First-principles data

PET-OMat-S (machine-learned potential) run on La8Bi2SbAs3Te2 (P-1) finished: G_VRH = 29.32 GPa, VRH Young's modulus = 74.84 GPa, highest phonon frequency at q = 0 for the cell used in the calculation = 151.7 1/cm, excess enthalpy over a mechanical mixture of P-1 La4BiAs2Te and P-1 La4BiSb2Te = 16.01 meV atom⁻¹, Hill-averaged Poisson ratio = 0.276, polycrystalline longitudinal sound velocity = 3.776 km s⁻¹
HSE06 run on chalcopyrite AgAlSe2, S_Se center, substitution level 1/16 finished: lattice parameter a = 5.996 angstrom, cell length c = 10.94 angstrom, ⟨d⟩ from the doped site to its 4 NNs = 2.435 angstrom, relative change in volume per atom = -0.926 %
r2SCAN+SOC run on In2SnGeGa2Te6 (Amm2) finished: cell volume per atom = 28.9 Å^3/atom
MVS run on MnCrAlO4 (Imma) finished: calculated largest gap near EF = 2.079 eV, calculated energy separation between the highest filled and lowest empty states = 2.079 eV
r²SCAN run on ThCo9Si2 (I41/amd), neutral Si vacancy, 24-atom cell (remark: doubtful) finished: total magnetization of the cell = 26.7 μB
GGA-PBEsol run on RbGdTe4 (P4/nbm), Bi substituting for Te, 1 in 16 (remark: doubtful) finished: total magnetization of the cell = 27.22 μB, largest local spin magnetic moment μ_spin = 6.952 μB
r²SCAN run on Al4ZrSiO10 (Amm2) finished: ΔEf = -3.21 eV per atom
GGA-PBEsol run on InAlPSb (P3m1), (11-20) facet, 8.5 Å thin film finished: specific surface energy = 0.53 J/m^2